ZrY5N6 in C2/m, no. 12, (010) facet, 5.1 Å thick film by SevenNet-0 (machine-learned potential) => E_surf 1.91 J m-2